DFT results

formula  symmetry  system  theory  remark  result
TiAl3-type VPt3  -  -0.75% uniaxial strain along [110]  PBEsol+DMFT  -  largest lasting moment of a d shell in the paramagnet 0.649 μB; largest instantaneous moment of a d shell 1.976 μB; mass enhancement of the quasiparticles 1.406
NbAgCoNi3  R3m, No. 160  -  PBEsol+DMFT  -  largest lasting moment of a d shell in the paramagnet 0.302 μB; largest instantaneous moment of a d shell 1.766 μB; mass enhancement of the quasiparticles 1.544
HfVO4  I41md, No. 109  -  PBEsol+DMFT  -  largest lasting moment of a d shell in the paramagnet 0.899 μB; largest instantaneous moment of a d shell 1.552 μB; mass enhancement of the quasiparticles 3.077
Nb6CN2  P312, No. 149  -  PBEsol+DMFT  -  largest lasting moment of a d shell in the paramagnet 0.070 μB; largest instantaneous moment of a d shell 1.682 μB; mass enhancement of the quasiparticles 1.093
VZrPtS6  P3m1, No. 156  -  PBEsol+DMFT  -  largest lasting moment of a d shell in the paramagnet 1.112 μB; largest instantaneous moment of a d shell 1.984 μB; mass enhancement of the quasiparticles 1.996
SrInFeF6  P3m1  on the lattice of BaInFeF6  PBEsol+DMFT  -  largest lasting moment of a d shell in the paramagnet 4.835 μB; largest instantaneous moment of a d shell 4.851 μB
L12 Mn3Ge  Pm-3m  +2.4% uniaxial strain along [001]  PBEsol+DMFT  -  largest lasting moment of a d shell in the paramagnet 2.925 μB; largest instantaneous moment of a d shell 3.258 μB
Cu3NCl2I  Pm, No. 6  -  PBEsol+DMFT  -  largest lasting moment of a d shell in the paramagnet 0.021 μB; largest instantaneous moment of a d shell 0.530 μB; mass enhancement of the quasiparticles 1.009
Ru  Im-3m, No. 229  -  PBEsol+DMFT  -  largest lasting moment of a d shell in the paramagnet 0.368 μB; largest instantaneous moment of a d shell 1.650 μB; mass enhancement of the quasiparticles 1.462
HfV2WN4  Pmm2, No. 25  -  PBEsol+DMFT  -  largest lasting moment of a d shell in the paramagnet 0.350 μB; largest instantaneous moment of a d shell 1.711 μB; mass enhancement of the quasiparticles 1.357
β-Al2TiO5  Cmcm  -  PBEsol+DMFT  -  largest lasting moment of a d shell in the paramagnet 0.000 μB; largest instantaneous moment of a d shell 1.171 μB
Zr2CrFe3  R-3m, No. 166  -  PBEsol+DMFT  not the ground state  largest lasting moment of a d shell in the paramagnet 0.946 μB; largest instantaneous moment of a d shell 2.350 μB; mass enhancement of the quasiparticles 2.096
VZn3  Pm-3m, No. 221  -  PBEsol+DMFT  -  largest lasting moment of a d shell in the paramagnet 0.752 μB; largest instantaneous moment of a d shell 2.198 μB; mass enhancement of the quasiparticles 1.720
Fe2Co  Fd-3m, No. 227  on the lattice of Fe2Pd  PBEsol+DMFT  -  largest lasting moment of a d shell in the paramagnet 1.738 μB; largest instantaneous moment of a d shell 2.335 μB
SrRu2S4O2  C2, No. 5  -1% biaxial strain in the (001) plane  PBEsol+DMFT  -  largest lasting moment of a d shell in the paramagnet 0.257 μB; largest instantaneous moment of a d shell 1.655 μB; mass enhancement of the quasiparticles 1.205
1T-MnSe2  -  -  PBEsol+DMFT  -  largest lasting moment of a d shell in the paramagnet 3.107 μB; largest instantaneous moment of a d shell 3.352 μB